First-principles data

According to r²SCAN, Ta$_2$N$_3$ in Immm, No. 71 has a calculated electronic band gap of 0.00 eV.